Task: estimate the r2SCAN molecular dynamics result for the recoil ejection of Pt from the surface of bare Pt(110) (kick along the outward normal to the Pt atom, which has 7 Pt-Pt bonds to the surface and is outermost, 0.87 nm² cell at 0 K, one trajectory after a recoil of 6.973 eV).
Answer: magnetic moment within the Pt's atomic spheres (at 22.17 fs) 0.42 μB, magnetic moment within the Pt's atomic spheres (at 41.23 fs) 0.55 μB, magnetic moment within the Pt's atomic spheres (at 67.28 fs) 0.72 μB, magnetic moment within the Pt's atomic spheres (at 98.28 fs) 0.70 μB, magnetic moment within the Pt's atomic spheres (at 128.06 fs) 0.68 μB and magnetic moment within the Pt's atomic spheres (at 176.06 fs) 1.35 μB